{"compound": "CaNbS3", "space_group": "Pm-3m", "system": "on the lattice of SrNbS3", "method": "HISS", "D(E) averaged from about 0.2 eV below to about 0.2 eV above EF [states/eV per atom]": 0.226}